Q: What does r²SCAN give for CaB12C2 (Imma)?
A: The CBM effective mass is 0.33 m0.

Q: What does r²SCAN give for the yttrium iron carbide YFeC2 (Cc)?
A: The C–C nearest-neighbor distance is 1.41 Å, the shortest Fe–C distance is 1.92 Å and the shortest Y–C distance is 2.59 Å.

Task: estimate the r²SCAN result for the Y-Mg-Ru compound Y2MgRu2 (P4/mbm).
Answer: μ_0M 0.032 T and spin polarization at E_F -40 %

Task: estimate the r²SCAN result for NaCl-type ScSe.
Answer: unscreened plasma energy of the conduction electrons 6.00 eV, energy of the lowest plasmon mode 2.50 eV, transparency bandwidth above the plasmon resonance 0.00 eV, plasmonic figure of merit −ε′/ε″ at 633 nm 1.5, total solar absorptance of an opaque surface 36 % and visible transmittance T_vis at a film thickness of 10 nm 80 %

Q: What does r²SCAN give for the manganese phosphide Mn7P4 (P-6m2)?
A: The elastic constant C11 is 251 GPa, the elastic constant C12 is 71.8 GPa, the elastic constant C13 is 70.9 GPa, the elastic constant C33 is 190 GPa and the elastic constant C44 is 76.4 GPa.

Task: estimate the r2SCAN+rVV10 result for the lithium thallium cadmium telluride LiTlCdTe2 (C2/m).
Answer: m_h at 19° to [100] 0.67 m0, m* of holes at 19° from the normal to (001) 0.92 m0 and hole effective mass along the b axis 1.8 m0

Task: estimate the r²SCAN result for the Sr-Cu-Al compound SrCu6Al (Immm).
Answer: shear elastic modulus 27.6 GPa, modulus of elasticity 73.3 GPa, negative ratio of transverse to axial strain 0.33, mass per unit volume 6.31 g/cm3, incompressibility K 55.8 GPa and universal anisotropy factor A_U 3.7

Q: What does r2SCAN+rVV10 give for the sodium bismuth magnesium selenide NaBiMgSe3 (P21/m)?
A: The theoretical bandgap energy is 1.80 eV.